Ba2SnBi4 (space group No. 139) was studied in r2SCAN+rVV10, where its ρλ along the worst axis equals 34.4 ×10⁻¹⁶ Ω m².
Within DFT-r2SCAN, Fe5SiC (space group No. 36) is found to have a ρλ along the worst axis of 32.1 ×10⁻¹⁶ Ω m² and a transport spin polarization of 46 %.
Within DFT-r2SCAN, YRhAl4 (space group No. 63) is found to have a ρλ along the worst axis of 45.2 ×10⁻¹⁶ Ω m².
Within r2SCAN+U, Ag3NiCl6 (space group No. 148) is found to have a ρλ along the worst axis of 182 ×10⁻¹⁶ Ω m² and a transport spin polarization of 99 %.